Computed values

| Crystal | Space group | Functional | Wavelength of the reflectance dip [nm] | Reflectivity at the dip [%] |
|---|---|---|---|---|
| Y2IrAgC | P4/mmm, #123 | r2SCAN | 590 | 41 |
| Zr12Zn3In | P4/mmm, #123 | r2SCAN | 430 | 49 |
| Sc5Cu4In | P4/mmm, #123 | r2SCAN | 440 | 36 |
| Sr2CuAu3Sn4 | P-4m2, #115 | r2SCAN | 570 | 44 |
| LaY2In | P4/mmm, #123 | r2SCAN | 610 | 53 |
| MgIrSn | Pnma, #62 | r2SCAN | 450 | 35 |
| TmZnAl | P63/mmc, #194 | r2SCAN | 480 | 32 |
| La2Pd4AlSn | P-3m1, #164 | r2SCAN | 520 | 33 |
| RbK2Te3 | Cmcm, #63 | r2SCAN+rVV10 | 440 | 13 |
| TiCuGa2 | P4/mmm | r2SCAN | 610 | 46 |
| ZrTeSe | C2/m, #12 | r2SCAN+rVV10 | 420 | 23 |
| Fe2WAl | P4/mmm, #123 | r2SCAN | 420 | 46 |
| LaMgGeSi | I41/amd, #141 | r2SCAN | 690 | 49 |
| ZrRhPd | Cm, #8 | r2SCAN | 520 | 50 |
| Y3P2Te | P-3m1, #164 | r2SCAN | 740 | 22 |
| La6SeBr8 | R-3, #148 | r2SCAN+rVV10 | 670 | 36 |